First-principles data

Within SevenNet-l3i5 (machine-learned potential), the orthorhombic AgCuNiSn(100) surface (Pmn21) (8.7 Å thin film) is found to have a surface energy of 0.97 J/m2. the cubic LaIn3(111) surface (Pm-3m) (8.3 Å thin film) was studied in PET-OMAD-S (machine-learned potential), where its surface energy equals 0.65 J/m2. A (010) slab of orthorhombic HfSiO4 (hafnium orthosilicate) (Cmmm) (9.8 Å thin film) was studied in DFT-LDA (remark: doubtful: it includes the strain energy of another functional's geometry), where its surface energy equals 1.84 J/m2. The (100) surface of Cd5SSe4 (Imm2) (4.3 Å film) was studied in r2SCAN+D3(BJ)-ATM (remark: doubtful: it includes the strain energy of another functional's geometry), where its surface energy equals 0.41 J/m2. the orthorhombic HfTiNbN3(010) surface (Imm2) (6.5 Å thin film) was studied in GGA-PBEsol, where its surface energy equals 1.58 J/m2. The (110) surface of CsCl-type LaZn (Pm-3m) (13.3 Å film) was studied in r²SCAN (remark: doubtful: it includes the strain energy of another functional's geometry), where its surface energy equals 0.83 J/m2. the trigonal Cu2InGaO4(11-20) surface (P-3m1) (6.4 Å thin film) was studied in GGA-PBE, where its surface energy equals 0.60 J/m2. Within SevenNet-l3i5 (machine-learned potential), the hexagonal Au2InGa2(0001) surface (P63/mmc) (6.4 Å thin film) is found to have a surface energy of 0.60 J/m2.